First-principles data

PET-MAD-S 1.6 (machine-learned potential) run on Sn4PbSe5 (I4/m), +1.2% uniaxial strain along [100] finished: volume = 28.0 Å³ per atom